Calculated properties

formula; symmetry; case; theory; ¹³C isotropic hyperfine parameter a_iso [MHz]; ¹³C anisotropic hyperfine parameter b (A∥ = a + 2b) [MHz]; local spin population from Voronoi analysis [electrons]; local s-channel spin population (PAW-sphere projection) [electrons]; l = 1 component of the spin population in the atom's PAW sphere [electrons]
4H-SiC; P63mc; N on C's site next to a vacancy of Si, 4H polytype, charge -1, spin 1, on the hexagonal site of C and the quasi-cubic site of Si, about Cs symmetry, nucleus: C with 3 Si at 1.82 to 1.83 Å, 3.31 Å from the atom with the most spin; HSE; 67.1; 20.8; 0.480; 0.027; 0.240